Computed values

formula & system & theory & remark & binding energy of occupied level 1 (counted from the highest, with levels of like energy grouped) [eV] & binding energy of occupied level 2 (counted from the highest, with levels of like energy grouped) [eV] & binding energy of occupied level 3 (counted from the highest, with levels of like energy grouped) [eV] & binding energy of occupied level 4 (counted from the highest, with levels of like energy grouped) [eV] & binding energy of occupied level 5 (counted from the highest, with levels of like energy grouped) [eV] & binding energy of occupied level 6 (counted from the highest, with levels of like energy grouped) [eV] \\
\hline
gaseous AlH(SH) & name: hydrido(sulfanyl)aluminium & G0W0@ωB97X-D3(BJ)//ωB97X-D3(BJ) & not checked against measurements & 8.2 & 10.2 & 11.1 & 11.6 & 12.9 & 13.4 \\
gaseous Zr(MeCp)2Me & name: methylbis(methylcyclopentadienyl)zirconium & G0W0@ωB97X-D3(BJ)//ωB97X-D3(BJ) & not checked against measurements & 5.6 & 8.4 & 8.6 & 8.9 & 9.1 & 12.4 \\